DFT results

compound; system; functional; remark; peak energy of the proposed reaction pathway with respect to the gaseous reactant [eV]
reaction Ru(Me-amd)2(CO)2* → Ru(Me-amd)2(CO)* + CO* on Ru(10-15) precovered with 5.9 Si per nm²; 1.69 nm² cell, Me-amd: N,N'-dimethylacetamidinate; rev-vdW-DF2; "this method missed its lab check on clean surfaces' barriers; no saddle, as the path falls straight to the products"; -2.63